DFT results

Within PBEsol, Cu2HgSnTe4 (I-4) is found to have a reflectivity at 589 nm of 37.81 %, an optical constant n at 589 nm of 3.325, an extinction coefficient k at 589 nm of 1.637, an optical constant n at 193 nm of 1.274 and an extinction coefficient k at 193 nm of 2.122.
rhombohedral graphite (C) (R-3m) was studied in rev-vdW-DF2, where its reflectivity at 589 nm equals 28.12 %, its optical constant n at 589 nm equals 2.578, its extinction coefficient k at 589 nm equals 1.243, its optical constant n at 193 nm equals 0.938 and its extinction coefficient k at 193 nm equals 0.428. In experiments on C (diamond, Fd-3m), the refractive index is 2.42 (average index).
Ba3Al2O6 (I4/mmm) was studied in PBEsol, where its reflectivity at 589 nm equals 14.07 %, its optical constant n at 589 nm equals 2.201, its extinction coefficient k at 589 nm equals 0.007, its optical constant n at 193 nm equals 2.458 and its extinction coefficient k at 193 nm equals 0.589. As measured, Ba3Al2O6 (Pa-3) has a refractive index of 1.735 (at 589 nm).
Within r2SCAN, HgSnSTe (I-4m2) is found to have a reflectivity at 589 nm of 54.00 %, an optical constant n at 589 nm of 3.729, an optical constant n at 193 nm of 1.278 and an extinction coefficient k at 193 nm of 1.554.
Within r2SCAN, In4Al2NAs5 (P3m1) is found to have a reflectivity at 589 nm of 30.30 %, an optical constant n at 589 nm of 3.405, an extinction coefficient k at 589 nm of 0.371, an optical constant n at 193 nm of 1.402 and an extinction coefficient k at 193 nm of 2.413.
Within r2SCAN, Nb3CuFe2 (No. 123) is found to have a reflectivity at 589 nm of 56.09 % and an optical constant n at 193 nm of 1.151.
Within MGGAC, hexagonal titanium diboride is found to have a reflectivity at 589 nm of 55.40 %, an extinction coefficient k at 589 nm of 3.335, an optical constant n at 193 nm of 1.994 and an extinction coefficient k at 193 nm of 1.817.
Within TPSS, 4H-germanium (applied [11-20]–[1-100] shear of +4.5%) (remark: doubtful: the k-mesh, or the interpolation on it, may be too coarse) is found to have a reflectivity at 589 nm of 48.77 % and an optical constant n at 589 nm of 4.747. In experiments on unstrained Ge (Fd-3m), the refractive index is 4 (rounded).
SbTeSe3 (No. 11) (pressure: 4.5 GPa) was studied in OFR2, where its reflectivity at 589 nm equals 57.91 %, its optical constant n at 589 nm equals 4.579, its extinction coefficient k at 589 nm equals 3.520, its optical constant n at 193 nm equals 1.058 and its extinction coefficient k at 193 nm equals 1.567.
Within r2SCAN, In4Bi (P-3m1) (+2.4% shear strain between [0001] and [11-20]) is found to have a reflectivity at 589 nm of 85.50 %, an optical constant n at 589 nm of 1.659, an extinction coefficient k at 589 nm of 6.219, an optical constant n at 193 nm of 0.162 and an extinction coefficient k at 193 nm of 1.906.
Within LDA, 1T-palladium diselenide is found to have a reflectivity at 589 nm of 69.34 %, an optical constant n at 589 nm of 2.717, an extinction coefficient k at 589 nm of 4.651, an optical constant n at 193 nm of 1.762 and an extinction coefficient k at 193 nm of 1.095.
ordered Ti0.5Zr0.5O2 (No. 12) (under uniaxial strain of +3% in the [001] direction) was studied in RS-DDH, where its reflectivity at 589 nm equals 12.40 %, its optical constant n at 589 nm equals 2.087, its extinction coefficient k at 589 nm equals 0.000, its optical constant n at 193 nm equals 2.499 and its extinction coefficient k at 193 nm equals 1.230. As measured, Ti0.5Zr0.5O2 (Pbcn) has a refractive index of 2.2 (film, at 500 nm).
Within PBEsol, Pb3GeS2Se2 (No. 65) is found to have a reflectivity at 589 nm of 57.85 %, an optical constant n at 589 nm of 5.840, an extinction coefficient k at 589 nm of 2.938, an optical constant n at 193 nm of 0.889 and an extinction coefficient k at 193 nm of 1.516.
V5Cr3 (No. 123) (uniaxial [110] strain of +2%, laterally clamped) was studied in r2SCAN, where its reflectivity at 589 nm equals 57.44 %, its optical constant n at 589 nm equals 3.977, its extinction coefficient k at 589 nm equals 3.551, its optical constant n at 193 nm equals 0.582 and its extinction coefficient k at 193 nm equals 2.272.
cesium tetrafluoroargentate(III) (No. 123) was studied in PBEsol (remark: doubtful: two programs disagree under PBEsol), where its reflectivity at 589 nm equals 14.52 %, its optical constant n at 589 nm equals 0.748 and its extinction coefficient k at 589 nm equals 0.667.
Within HSE06+BSE, krypton (No. 225) (pressure: 8 GPa) is found to have a reflectivity at 589 nm of 7.603 %, an optical constant n at 589 nm of 1.761, an optical constant n at 193 nm of 2.053 and an extinction coefficient k at 193 nm of 0.000. Measurements on Kr (solid, Fm-3m) at ambient pressure find a refractive index of 1.367 (at 589 nm, 67 K).
Within r2SCAN, Ti3Rh2Cu2Al (No. 25) (biaxially strained by +2.4% in the (001) plane, cell otherwise fixed) is found to have a reflectivity at 589 nm of 51.31 %, an optical constant n at 589 nm of 3.333, an extinction coefficient k at 589 nm of 2.934, an optical constant n at 193 nm of 1.288 and an extinction coefficient k at 193 nm of 2.206.
Within PBEsol, MgMnCu4Al2 (No. 123) (remark: not the ground state) is found to have a reflectivity at 589 nm of 57.73 %, an optical constant n at 589 nm of 2.414, an extinction coefficient k at 589 nm of 3.345, an optical constant n at 193 nm of 0.993 and an extinction coefficient k at 193 nm of 2.014.
AuIn2SnBi (No. 156) was studied in r2SCAN, where its reflectivity at 589 nm equals 79.57 %, its optical constant n at 589 nm equals 1.561, its extinction coefficient k at 589 nm equals 4.900, its optical constant n at 193 nm equals 0.577 and its extinction coefficient k at 193 nm equals 1.859.
InB4P3N2 (R3m) was studied in rev-vdW-DF2, where its reflectivity at 589 nm equals 30.09 %, its optical constant n at 589 nm equals 2.126, its extinction coefficient k at 589 nm equals 1.546, its optical constant n at 193 nm equals 2.470 and its extinction coefficient k at 193 nm equals 2.092.
Ge3Si3C4 (Imm2) was studied in PBEsol, where its reflectivity at 589 nm equals 18.95 %, its optical constant n at 589 nm equals 2.405, its extinction coefficient k at 589 nm equals 0.524, its optical constant n at 193 nm equals 2.384 and its extinction coefficient k at 193 nm equals 2.793.
Within r2SCAN, In2GaP2As (Immm) (at 15 GPa) is found to have a reflectivity at 589 nm of 39.80 %, an optical constant n at 589 nm of 4.166, an optical constant n at 193 nm of 1.067 and an extinction coefficient k at 193 nm of 2.178.
Ti4RuAu (No. 123) (under uniaxial strain of +2.4% in the [001] direction) was studied in r2SCAN, where its reflectivity at 589 nm equals 59.91 %, its optical constant n at 589 nm equals 3.829, its extinction coefficient k at 589 nm equals 3.858, its optical constant n at 193 nm equals 1.195 and its extinction coefficient k at 193 nm equals 2.438.
MgSiO3 post-perovskite (Cmcm) was studied in PBEsol, where its reflectivity at 589 nm equals 9.168 %, its optical constant n at 589 nm equals 1.869, its extinction coefficient k at 589 nm equals 0.000, its optical constant n at 193 nm equals 2.096 and its extinction coefficient k at 193 nm equals 0.155. Experimentally, MgSiO3 (enstatite) has a refractive index of 1.66 (at 589 nm, single listed value).
pyrite-type zinc peroxide (uniaxial [110] strain of +3%, laterally clamped) was studied in r2SCAN, where its reflectivity at 589 nm equals 11.19 %, its optical constant n at 589 nm equals 2.005, its extinction coefficient k at 589 nm equals 0.000, its optical constant n at 193 nm equals 2.489 and its extinction coefficient k at 193 nm equals 0.392.
Within PBEsol, TiW2Mn (No. 129) (-1.2% equibiaxial strain in (001)) is found to have a reflectivity at 589 nm of 59.73 %, an optical constant n at 589 nm of 4.204, an extinction coefficient k at 589 nm of 3.831, an optical constant n at 193 nm of 1.137 and an extinction coefficient k at 193 nm of 3.142.
HfZrTaSe6 (No. 146) was studied in rev-vdW-DF2, where its reflectivity at 589 nm equals 36.85 %, its optical constant n at 589 nm equals 2.096, its extinction coefficient k at 589 nm equals 1.921, its optical constant n at 193 nm equals 1.804 and its extinction coefficient k at 193 nm equals 2.104.
Within r²SCAN+rVV10, TiSn3SSe7 (No. 6) (-2.4% equibiaxial strain in (001)) is found to have a reflectivity at 589 nm of 28.78 %, an optical constant n at 589 nm of 3.080, an extinction coefficient k at 589 nm of 0.807, an optical constant n at 193 nm of 2.032 and an extinction coefficient k at 193 nm of 2.369.
Sr3GeO (Pnma) (at 4 GPa) was studied in PBEsol, where its reflectivity at 589 nm equals 43.40 %, its optical constant n at 589 nm equals 3.692, its extinction coefficient k at 589 nm equals 2.019, its optical constant n at 193 nm equals 1.220 and its extinction coefficient k at 193 nm equals 1.245.
Within PBEsol, TaSnSi4CGe5 (No. 146) is found to have a reflectivity at 589 nm of 56.39 %, an optical constant n at 589 nm of 3.987, an extinction coefficient k at 589 nm of 3.421, an optical constant n at 193 nm of 0.879 and an extinction coefficient k at 193 nm of 2.509.
Within PBEsol, NbCo3Si2 (No. 123) (lattice parameters set to NbCo3Al2 values) is found to have a reflectivity at 589 nm of 53.93 %, an optical constant n at 589 nm of 3.441, an extinction coefficient k at 589 nm of 3.187, an optical constant n at 193 nm of 2.348 and an extinction coefficient k at 193 nm of 2.581.
Within MN12-L, NbIr (No. 123) (under uniaxial strain of -2% in the [001] direction) is found to have a reflectivity at 589 nm of 54.78 %, an optical constant n at 589 nm of 4.710, an extinction coefficient k at 589 nm of 3.009, an optical constant n at 193 nm of 1.389 and an extinction coefficient k at 193 nm of 2.830.